Computed values

A neutral vacancy on the Ni sublattice (site 4 of 4) in Ga2Ni9As (P4/mmm) (48-atom simulation cell) was studied in GGA-PBEsol, where its density of states N(E) averaged over approximately EF ± 0.4 eV equals 0.934 states/eV per atom, its spin polarisation near the Fermi level equals -8.66 %, its M_tot per cell equals 2.72 Bohr magnetons and its maximum site-projected spin moment equals 0.158 Bohr magnetons.
Li at the Ag position (next to 11 Ag and 1 As) in Ag8As (I4/mmm) (substitution level 1/24) was studied in HISS, where its density of states N(E) averaged over approximately EF ± 0.4 eV equals 0.237 states/eV per atom.